DFT (PBEsol) predicts that Hf<sub>0.5</sub>Zr<sub>0.5</sub>O<sub>2</sub>, tetragonal, S.G. P42/nmc, cation sites 6.25% La and 3.12% W (σ = 0, single SQS configuration, Zr<sub>15</sub>Hf<sub>14</sub>La<sub>2</sub>WO<sub>64</sub>) (remark: not checked against measurements; the tetragonal cell is distorted, and is tetragonal only on average) has a mean high-frequency relative permittivity of 5.40.
DFT (PBEsol) predicts that monoclinic (P21/c) Hf<sub>0.5</sub>Zr<sub>0.5</sub>O<sub>2</sub> with La on 6.25% of cation sites and H on 3.12% of anion sites (σ = 0, single SQS configuration, Hf<sub>15</sub>Zr<sub>15</sub>La<sub>2</sub>O<sub>62</sub>H<sub>2</sub>) (remark: not checked against measurements) has a mean high-frequency relative permittivity of 5.14.
DFT (PBEsol) predicts that La- and Mo-codoped o-ZrO<sub>2</sub> (Pca2₁), La at 12.5% and Mo at 6.25% of the cation sublattice (σ = 0, single SQS configuration, Zr<sub>26</sub>La<sub>4</sub>Mo<sub>2</sub>O<sub>64</sub>) (remark: not checked against measurements) has a mean high-frequency relative permittivity of 5.62.
hybrid DFT (HSE06) predicts that ZrO<sub>2</sub>, tetragonal, S.G. P42/nmc, cation sites 3.12% Ge and 3.12% Ce (σ = 0, single SQS configuration, Zr<sub>30</sub>GeCeO<sub>64</sub>) (remark: not checked against measurements) has a mean high-frequency relative permittivity of 4.75.
DFT-LDA predicts that undoped tetragonal Hf<sub>0.5</sub>Zr<sub>0.5</sub>O<sub>2</sub> (P42/nmc) with charge-uncompensated vacancies on 3.12% of O sites (Hf<sub>16</sub>Zr<sub>16</sub>O<sub>62</sub> SQS supercell, one configuration, matched to the polar phase's (001) plane at -2% biaxial strain, own lowest-energy orientation) (remark: not checked against measurements) has a mean high-frequency relative permittivity of 6.00.